Na2GeSe3 in No. 14 by r2SCAN+rVV10 -> number of 4s electrons per germanium atom in filled states 1.3, DOS-weighted average of E − E_VBM over occupied Ge 4s states -9.31 eV, number of 4p electrons per germanium atom in filled states 2.3, number of 4p electrons per selenium atom in filled states 4.7, DOS-weighted average of E − E_VBM over occupied Se 4p states -1.70 eV
Sc2Mg2Cu2AuZn in No. 115 by r2SCAN meta-GGA -> number of 3d electrons per scandium atom in filled states 2.2, band center ε_3d − E_F of occupied Sc states -1.82 eV, number of 3d electrons per copper atom in filled states 9.8, band center ε_3d − E_F of occupied Cu states -3.04 eV, number of 5d electrons per gold atom in filled states 9.6, band center ε_5d − E_F of occupied Au states -5.33 eV
V3Co4Ga in No. 123 by r2SCAN meta-GGA -> number of 4p electrons per gallium atom in filled states 2.8, band center ε_4p − E_F of occupied Ga states -3.84 eV
KAg2CuTe2 in C2/m by r2SCAN+rVV10 -> number of 5s electrons per tellurium atom in filled states 1.8, DOS-weighted average of E − E_VBM over occupied Te 5s states -11.61 eV, number of 5p electrons per tellurium atom in filled states 4.9, DOS-weighted average of E − E_VBM over occupied Te 5p states -2.95 eV
TaNb2WTe8 in Imm2 by r2SCAN+rVV10 -> number of 5s electrons per tellurium atom in filled states 1.8, band center ε_5s − E_F of occupied Te states -11.28 eV, number of 5p electrons per tellurium atom in filled states 4.2, band center ε_5p − E_F of occupied Te states -2.95 eV
YAu2In2 in No. 59 by r2SCAN meta-GGA -> number of 5p electrons per indium atom in filled states 2.2, band center ε_5p − E_F of occupied In states -3.17 eV
RbOsIrP2 in No. 119 by r2SCAN meta-GGA -> number of 4p electrons per rubidium atom in filled states 6.0, band center ε_4p − E_F of occupied Rb states -11.99 eV, number of 5d electrons per osmium atom in filled states 7.2, band center ε_5d − E_F of occupied Os states -2.98 eV, number of 5d electrons per iridium atom in filled states 8.0, band center ε_5d − E_F of occupied Ir states -3.58 eV
La2YMg2 in No. 65 by r2SCAN meta-GGA -> number of 5d electrons per lanthanum atom in filled states 2.6, band center ε_5d − E_F of occupied La states -1.02 eV, number of 4f electrons per lanthanum atom in filled states 0.1, band center ε_4f − E_F of occupied La states -0.68 eV, number of 4d electrons per yttrium atom in filled states 2.5, band center ε_4d − E_F of occupied Y states -1.08 eV
C9H25NOPbSi2 in P-1 by r2SCAN+rVV10 -> number of 2p electrons per oxygen atom in filled states 4.7, DOS-weighted average of E − E_VBM over occupied O 2p states -3.18 eV
ScPtZnIn in F-43m by r2SCAN meta-GGA -> number of 5s electrons per indium atom in filled states 1.3, band center ε_5s − E_F of occupied In states -6.62 eV, number of 5p electrons per indium atom in filled states 2.9, band center ε_5p − E_F of occupied In states -3.41 eV
TiCuZnSn in Pmmm by r2SCAN meta-GGA -> number of 3d electrons per titanium atom in filled states 3.2, band center ε_3d − E_F of occupied Ti states -1.64 eV, number of 3d electrons per copper atom in filled states 9.7, band center ε_3d − E_F of occupied Cu states -3.15 eV, number of 3d electrons per zinc atom in filled states 9.9, band center ε_3d − E_F of occupied Zn states -7.58 eV
Ca2RuInN in No. 123 by r2SCAN meta-GGA -> number of 4d electrons per ruthenium atom in filled states 7.1, band center ε_4d − E_F of occupied Ru states -2.27 eV, number of 5s electrons per indium atom in filled states 1.6, band center ε_5s − E_F of occupied In states -5.70 eV, number of 5p electrons per indium atom in filled states 2.7, band center ε_5p − E_F of occupied In states -1.73 eV
Bi2MnCrO6 in No. 1 by r2SCAN+U -> number of 3d electrons per chromium atom in filled states 4.1, DOS-weighted average of E − E_VBM over occupied Cr 3d states -2.60 eV, number of 2p electrons per oxygen atom in filled states 5.0, DOS-weighted average of E − E_VBM over occupied O 2p states -3.64 eV
C6H3Li2N3O7 in No. 4 by r2SCAN+rVV10 -> number of 1s electrons per hydrogen atom in filled states 0.6, DOS-weighted average of E − E_VBM over occupied H 1s states -6.62 eV
BaYMn2O5 in P4/nmm by r2SCAN+U -> number of 2p electrons per oxygen atom in filled states 5.1, band center ε_2p − E_F of occupied O states -4.11 eV
CdFeNpO6 in No. 102 by r2SCAN+U -> number of 4d electrons per cadmium atom in filled states 9.9, DOS-weighted average of E − E_VBM over occupied Cd 4d states -6.46 eV, number of 3d electrons per iron atom in filled states 5.6, DOS-weighted average of E − E_VBM over occupied Fe 3d states -5.82 eV, number of 6d electrons per neptunium atom in filled states 1.7, DOS-weighted average of E − E_VBM over occupied Np 6d states -3.76 eV
V3FeRu4 in No. 166 by r2SCAN meta-GGA -> number of 3d electrons per vanadium atom in filled states 3.8, band center ε_3d − E_F of occupied V states -2.85 eV, number of 3d electrons per iron atom in filled states 6.4, band center ε_3d − E_F of occupied Fe states -3.76 eV, number of 4d electrons per ruthenium atom in filled states 7.3, band center ε_4d − E_F of occupied Ru states -3.43 eV
La5Pt4Au in No. 71 by r2SCAN meta-GGA -> number of 5d electrons per lanthanum atom in filled states 2.0, band center ε_5d − E_F of occupied La states -2.81 eV, number of 4f electrons per lanthanum atom in filled states 0.2, band center ε_4f − E_F of occupied La states -2.55 eV, number of 5d electrons per platinum atom in filled states 9.0, band center ε_5d − E_F of occupied Pt states -3.47 eV
YV2Co10 in No. 71 by r2SCAN meta-GGA -> number of 4d electrons per yttrium atom in filled states 2.4, band center ε_4d − E_F of occupied Y states -2.76 eV, number of 3d electrons per vanadium atom in filled states 4.0, band center ε_3d − E_F of occupied V states -2.00 eV, number of 3d electrons per cobalt atom in filled states 7.8, band center ε_3d − E_F of occupied Co states -2.84 eV
IrSbS in No. 29 by r2SCAN meta-GGA -> number of 5d electrons per iridium atom in filled states 8.0, DOS-weighted average of E − E_VBM over occupied Ir 5d states -2.36 eV, number of 5s electrons per antimony atom in filled states 1.6, DOS-weighted average of E − E_VBM over occupied Sb 5s states -9.14 eV, number of 5p electrons per antimony atom in filled states 3.0, DOS-weighted average of E − E_VBM over occupied Sb 5p states -3.45 eV
rock-salt NpTe by r2SCAN+rVV10 -> number of 6d electrons per neptunium atom in filled states 2.3, number of 5f electrons per neptunium atom in filled states 4.3, band center ε_5f − E_F of occupied Np states -1.33 eV, number of 5s electrons per tellurium atom in filled states 1.5, band center ε_5s − E_F of occupied Te states -12.34 eV, number of 5p electrons per tellurium atom in filled states 4.2
Rb2PtI2Cl4 in No. 139 by r2SCAN+rVV10 -> number of 4p electrons per rubidium atom in filled states 6.0, DOS-weighted average of E − E_VBM over occupied Rb 4p states -9.67 eV, number of 5d electrons per platinum atom in filled states 8.3, DOS-weighted average of E − E_VBM over occupied Pt 5d states -3.67 eV, number of 5p electrons per iodine atom in filled states 5.3, DOS-weighted average of E − E_VBM over occupied I 5p states -1.18 eV
NbFeIrAl in No. 216 by r2SCAN meta-GGA -> number of 4d electrons per niobium atom in filled states 4.2, band center ε_4d − E_F of occupied Nb states -3.39 eV, number of 3d electrons per iron atom in filled states 6.9, band center ε_3d − E_F of occupied Fe states -1.94 eV, number of 5d electrons per iridium atom in filled states 8.0, band center ε_5d − E_F of occupied Ir states -3.84 eV
CeAu3Al7 in No. 167 by r2SCAN meta-GGA -> number of 5d electrons per cerium atom in filled states 2.5, band center ε_5d − E_F of occupied Ce states -2.60 eV, number of 4f electrons per cerium atom in filled states 1.1, band center ε_4f − E_F of occupied Ce states -0.29 eV, number of 5d electrons per gold atom in filled states 9.5, band center ε_5d − E_F of occupied Au states -6.03 eV
TlY2CuSe4 in No. 63 by r2SCAN+rVV10 -> number of 4p electrons per selenium atom in filled states 4.7, DOS-weighted average of E − E_VBM over occupied Se 4p states -2.95 eV
Ba2Pd2Zn in No. 15 by r2SCAN meta-GGA -> number of 5p electrons per barium atom in filled states 6.0, band center ε_5p − E_F of occupied Ba states -14.08 eV, number of 4d electrons per palladium atom in filled states 9.6, band center ε_4d − E_F of occupied Pd states -2.88 eV, number of 3d electrons per zinc atom in filled states 10, band center ε_3d − E_F of occupied Zn states -7.25 eV
AgZn14Ga in Amm2 by r2SCAN meta-GGA -> number of 4d electrons per silver atom in filled states 9.8, band center ε_4d − E_F of occupied Ag states -5.77 eV, number of 3d electrons per zinc atom in filled states 10, band center ε_3d − E_F of occupied Zn states -7.90 eV, number of 4s electrons per gallium atom in filled states 1.6, band center ε_4s − E_F of occupied Ga states -6.96 eV
Y6Si2Bi in No. 71 by r2SCAN meta-GGA -> number of 6p electrons per bismuth atom in filled states 3.7, band center ε_6p − E_F of occupied Bi states -3.20 eV
Pt4Cu3Ga in I4/mmm by r2SCAN meta-GGA -> number of 4p electrons per gallium atom in filled states 2.3, band center ε_4p − E_F of occupied Ga states -4.82 eV
LaCuAl4 in No. 63 by r2SCAN meta-GGA -> number of 3p electrons per aluminum atom in filled states 2.1, band center ε_3p − E_F of occupied Al states -3.46 eV
Ac2MnFeO6 in Cmmm by r2SCAN+U -> number of 5f electrons per actinium atom in filled states 0.4, DOS-weighted average of E − E_VBM over occupied Ac 5f states -3.89 eV, number of 2p electrons per oxygen atom in filled states 4.9, DOS-weighted average of E − E_VBM over occupied O 2p states -3.81 eV
Ca2Cu3AgGa4 in No. 115 by r2SCAN meta-GGA -> number of 4p electrons per gallium atom in filled states 2.7, band center ε_4p − E_F of occupied Ga states -2.63 eV